Crystal  Case  Theory  Remark  pre-reaction coadsorption energy of the two molecules (negative values indicate binding) [eV]  Reaction energy from separated reactants to separated products [eV]  E(separated products) − E(separated reactants) at the best site found [eV]  Relative energy of the adsorbed product state (separated reactants = 0) [eV]
hydroxylated α-cristobalite SiO2(101) (4.9 OH/nm², single silanols)  etch step (*O)3Si(SH) + HF(g) + H2O(g) → (*O)2SiF(SH) + *OH + H2O(g) (HF breaking the Si-O back bond, with H2O as the proton's relay), 1.63 nm² cell  HSE06-D3(BJ)//r2SCAN+rVV10  not checked against measurements  -1.32  0.51  -0.33  0.01